With r2SCAN, we obtain for an In atom (neighbours O at 2.09, 2.12, 2.19, 2.20 and 2.20 Å; nearest metal Ga at 2.92 Å; 6.23 Å from the defect) at an O vacancy holding one H (charge 0; as H on metal; the missing O was bonded to 1 In, 1 Ga and 1 Zn; nearest metals Ga at 1.8 Å, Zn at 2.1 Å, In at 2.5 Å, Zn at 2.7 Å and Zn at 3.2 Å) in InGaZnO$_{4}$ in the amorphous state (remark: not checked against measurements; a learned potential made the glass; it may ionize in a larger cell; this method's Ga and In couplings were 30 to 70% too small in two measured radicals; the isotropic part lacks core polarization; this form is never the stable one in HSE06) an isotropic hyperfine parameter a for In-115 of 109 MHz, a principal hyperfine parameter A$_{ii}$ of ¹¹⁵In (smallest in magnitude) of 108 MHz, an intermediate-magnitude principal value of the ¹¹⁵In hyperfine tensor of 109 MHz and a ¹¹⁵In hyperfine coupling tensor principal component (largest in magnitude) of 109 MHz.